Simulation summary

r2SCAN+rVV10 predicts that Ge2SbAs3 [P3m1] has a cell volume per atom of 26 Å³ per atom. r2SCAN predicts that the (0001) surface of Ni6Mg4Ge2AsO16 [R3m] has a surface energy of 1.4 J/m². HSE06 predicts that calcite-type GaBO3 [R-3c] has a total magnetic moment per atom of 0.0 Bohr magnetons per atom. r2SCAN+rVV10 predicts that the (001) surface of ZrLa2S5 [Pnma] has a surface energy of 0.7 J/m². HSE06 predicts that Al3AsP2 [I-4m2] has a theoretical energy band gap of 2.2 eV. optB86b-vdW predicts that RuOsTe2S2 [Pc] has an E_f of -0.3 eV per atom. r2SCAN gives the (11-23) surface of Ga4HgP4Se [R3m] a surface energy of 0.8 J/m². r2SCAN, intrinsic part, bands filled at 300 K gives BiHf [Pnma] (remark: without its moments) a r2SCAN spin Hall conductivity with spin polarization parallel to the spin current of 385 ħ/e S/cm and a spin Hall conductivity σSH from the r2SCAN meta-GGA of -445 ħ/e S/cm. r2SCAN gives GaSiPN4 [R-3] an E_f of -0.8 eV per atom. r2SCAN gives Zn5CuNb2 [P4/mmm] a cell volume per atom of 15 Å³ per atom. r2SCAN+rVV10 predicts that the (11-20) surface of LiBiSe2 [P3m1] has a surface energy of 0.5 J/m². r2SCAN+rVV10 predicts that LiAg3Si2O6 [P21] has a cell volume per atom of 13 Å³ per atom. Boltzmann equation in PET-OMat, on a structure that the potential relaxed and DFT didn't gives Mo2CuKO4 [P-3m1] (temperature: 300) an average lattice thermal conductivity at 300 K from the Boltzmann transport equation with a machine-learned potential of 16.28 W/(m K), a maximum directional lattice thermal conductivity κ_lat at T = 300 K (BTE with MLIP force constants) of 20.78 W/(m K), a lattice thermal conductivity along the least conductive direction at 300 K (BTE, machine-learned potential) of 7.26 W/(m K), a ratio of largest to smallest principal lattice thermal conductivity at 300 K from the phonon Boltzmann equation with a machine-learnt potential of 2.86, a directionally averaged lattice thermal conductivity κL of the isotopically pure crystal at 300 K from the phonon BTE with an ML potential of 17.26 W/(m K) and an average phonon broadening relative to mode frequency at 300 K from the BTE with a machine-learning force field of 0.85 %. r2SCAN, quasi-harmonic to first order predicts that CaPt3O6 [C2/m] has a r²SCAN orientation-averaged coefficient of linear thermal expansion at 300 K of 6.5 ×10⁻⁶ K⁻¹, a linear thermal expansivity α averaged from 300 K to 1000 K using the r2SCAN meta-GGA of 7.7 ×10⁻⁶ K⁻¹, a r2SCAN-calculated mean Grüneisen constant at 300 K of 0.77 and a r2SCAN thermal pressure coefficient at 300 K of 1.67 MPa/K. r2SCAN predicts that RbPd5Sb3 [Cmcm] has a cell volume per atom of 22 Å³ per atom. r2SCAN gives the (332) surface of Mo2Si [I4/mcm] a vacuum work function of 4.4 eV.